{"compound": "Rh thermal ALD on Rh(211) with Rh(CH₂CHCH₂)(CO)₂ as the precursor and N₂H₄ as the co-reactant", "system": "doses: 10 Pa for 2 s then 100 Pa for 10 s, with 5 s purges", "method": "a mean-field microkinetic model on rev-vdW-DF2 (worse than guessing on published processes)", "remark": "this model missed its lab check; every site acts as a step edge in the model; the precursor already loosens a ligand as it lands; the model has no sink for the precursor's carbon, so any that stays limits growth; rests on which adsorbates are assumed to crowd each other; the precursor may go on decomposing, so the real window may end far lower; the film may be impure; the window has gaps", "ALD window lower temperature limit, 50–400 °C scan [°C]": 275}
{"compound": "Ru(Me-amd)2(CO)₂/HCOOH thermal ALD process for Ru on Ru(0001)", "system": "doses: 10 Pa for 2 s then 100 Pa for 10 s, with 5 s purges, Me-amd: N,N'-dimethylacetamidinate", "method": "a mean-field microkinetic model on rev-vdW-DF2 (worse than guessing on published processes)", "remark": "this model missed its lab check; the model has no sink for the precursor's carbon, so any that stays limits growth; rests on which adsorbates are assumed to crowd each other; the precursor may go on decomposing, so the real window may end far lower; the film may be impure", "ALD window lower temperature limit, 50–400 °C scan [°C]": 375}
{"compound": "Mo thermal ALD on Mo(321) with MoOCl₄ as the precursor and Al(CH₃)₃ as the co-reactant", "system": "doses: 10 Pa for 2 s then 100 Pa for 10 s, with 5 s purges", "method": "a mean-field microkinetic model on rev-vdW-DF2 (worse than guessing on published processes)", "remark": "this model missed its lab check; every site acts as a step edge in the model; saturation is unsure, as dense layers rebuild the surface; rests on which adsorbates are assumed to crowd each other; the precursor may go on decomposing, so the real window may end far lower; the film may be impure; by-products leave only because the model's crowding weakens their binding", "ALD window lower temperature limit, 50–400 °C scan [°C]": 325, "ALD process window, max. temperature (50–400 °C scanned) [°C]": 400}
{"compound": "thermal ALD of Ni2Si on Ni-terminated δ-Ni2Si(100) (axes b < a < c) from Ni(CH2CHCH2)Cp, then SiHCl3, then H2", "system": "doses: 10 Pa for 2 s then 100 Pa for 10 s then 100 Pa for 10 s, with 5 s purges", "method": "a mean-field microkinetic model on r2SCAN+rVV10//rev-vdW-DF2 (worse than guessing on published processes)", "remark": "this model missed its lab check; growth from the precursor alone may be false; the precursor already loosens a ligand as it lands; the model has no sink for the precursor's carbon, so any that stays limits growth; some by-products' volatility is assumed; a dose's limit may be the assumed depth at some temperatures", "ALD window lower temperature limit, 50–400 °C scan [°C]": 125}